## GeBi2SeTe3 (R3m)
PET-MAD-S 1.6 (machine-learned potential) results
remark: doubtful: it includes the strain energy of another functional's geometry
formation energy from the elements: -0.25 eV/atom

## GaB2Al3N6 (P31m)
GGA-PBE results
average volume per atom: 9.1 A^3/atom

## (001)-oriented fcc Zr surface, 4.5 Å thick layer
MS2 results
electronic density of states near the Fermi level (within about 0.2 eV): 1.448 states/eV per atom

## (010)-oriented TaWO4 surface (Cmmm), 10.7 Å thick layer
LDA results
work function Φ: 4.94 eV

## stishovite (SiO2) (P42/mnm), neutral Si vacancy, 24-atom cell, Si-rich
PET-OMat-S (machine-learned potential) results
defect formation energy: 13.66 eV

## Mg3NiF8 (P2/m), oxygen replacing fluorine (site 2 of 4), 12.5% O doping
GGA-PBEsol results
total spin magnetic moment of the cell: 3 μ_B
maximum local spin moment: 1.747 μ_B

## (100)-oriented ordered Ta0.5Nb0.5P surface (Imm2), 10.0 Å thick layer
HSE06 results
work function Φ: 4.86 eV

## Hf2GaSb3 (P-4m2), germanium replacing gallium, 1-in-4 replacement
r²SCAN results
energy of substitution: 0.07 eV

## Si3GeSn2 (Imm2), (100) surface, 8.2 Å film, hydrogen-capped
optB86b-vdW results
IP: 4.54 eV

## (110)-oriented AlCu surface (P4/mmm), 18.0 Å thick layer
GGA-PBE results
remark: doubtful: it includes the strain energy of another functional's geometry
surface energy γ: 0.95 J m-2

## AuCuSn2, (10-10) film, thickness ≈ 7 Å
r²SCAN results
remark: doubtful
electronic density of states near the Fermi level (within about 0.2 eV): 0.556 states/eV per atom

## ordered AlP0.2As0.8 (Cm), zinc replacing aluminum (site 1 of 5), 1-in-15 replacement
GGA-PBE results
a-axis length: 6.955 Å
length of lattice vector b: 4.018 Å
c-axis length: 16.59 Å
mean dopant–neighbour distance over the 4 closest atoms: 2.470 Å
change in average atomic volume: -0.095 %